Calculated properties

At the DFT (r2SCAN) level, Ti-site In in amorphous Ti38B25N37 (average over sites) (remark: not checked against measurements; a learned potential made the glass; only 1 site gave a value; sites were chosen for an easy hop of the host's atom) shows a binding energy to a neighboring Ti vacancy (positive = attractive) of -0.03 eV and a ΔQ relative to Ti self-diffusion (ΔE_m − E_b, vacancy mechanism, E_b > 0 for attraction) of -1.36 eV.